compound & symmetry & system & theory & remark & result \\
\hline
europium vanadate & - & (001) film, approximately 11 Å thick & HSE06 & - & conduction band minimum below the vacuum level 5.4 eV \\
ZrFe$_{10}$Si$_{2}$ & C2/m, no. 12 & - & HSEsol & - & N(E) within ~0.4 eV of E$_{F}$ 0.394 states/eV per atom; spin polarisation in the vicinity of the Fermi level -22.75 %; largest single-site spin moment (m$_{max}$) 3.107 μB \\
Sn$_{5}$GeSe$_{6}$ & C2/m, no. 12 & (010) face, 6.2 Å thick film & MACE-MPA-0 (machine-learned potential) & - & surface energy per unit area 0.4 J m⁻² \\
PdCo$_{2}$Ge$_{2}$ & P4/mbm, no. 127 & (100) face, 6.8 Å thick film & HSE06 & - & calculated E$_{gap}$ 0.0 eV \\
Sc2Pd3Au4 & C2/m & (001) surface, 8.0 Å film & BLYP & - & calculated E$_{gap}$ 0.0 eV \\
HfZrMoN$_{3}$ & P6$_{3}$mc, no. 186 & C$_\text{N}$ (next to 3 Hf and 3 Mo), site fraction 1/24 & SOGGA & - & N(E) within ~0.4 eV of E$_{F}$ 0.447 states/eV per atom \\
BaCaLa & P4/nmm & - & PET-OMat-S (machine-learned potential) & - & bulk modulus K 15 GPa \\
Mn$_{3}$Co & Pm$\bar{3}$m, no. 221 & Ru$_\text{Co}$, site fraction 1/8 & PBEsol & doubtful & N(E) within ~0.4 eV of E$_{F}$ 1.399 states/eV per atom \\
rubidium silver bismuth chloride & I4/m, no. 87 & (100) face, 14.6 Å thick film & HSE06 & - & conduction band minimum below the vacuum level 3.4 eV \\
Au$_{3}$AgCu$_{2}$ & P4/mmm, no. 123 & - & PET-OMat-S (machine-learned potential) & - & elastic modulus C$_{44}$ 49.46 GPa; ν (Hill average) 0.402; speed of sound (longitudinal, polycrystalline) 3.348 km/s; shear sound speed (polycrystalline) 1.354 km/s; Debye temperature from elastic constants 181.7 K \\
Ca$_{4}$Mg$_{5}$Sc & P4/mmm, no. 123 & (110) face, 10.7 Å thick film & r2SCAN & - & surface energy per unit area 0.7 J m⁻² \\
body-centered cubic vanadium & - & - & PBEsol & - & N(E) within ~0.4 eV of E$_{F}$ 1.599 states/eV per atom \\
YIr$_{4}$Ga$_{6}$ & - & (001) film, ~9 Å thick, indexed on the ordered crystal's axes, outermost Ga replaced by Cd & mBEEF & - & N(E) within ~0.2 eV of E$_{F}$ 0.647 states/eV per atom \\
RbLiWO$_{4}$ & I$\bar{4}$, no. 82 & Va$_\text{O}$ (q = 0), 28-atom host supercell & HSE06 & - & calculated widest DOS gap near the Fermi level E$_{F}$ 3.735 eV; calculated HOMO-LUMO energy gap ΔE$_{HL}$ 3.735 eV \\
SrPb$_{2}$Te$_{3}$ & P$\bar{3}$m1, no. 164 & (11$\bar{2}$0) face, 4.6 Å thick film & PBEsol & - & conduction band minimum below the vacuum level 2.9 eV \\
PdPt$_{9}$Al$_{6}$ & Cm, no. 8 & middle dopant pair & EAM (force field) & - & pair interaction energy (negative = attractive) -0.035 eV \\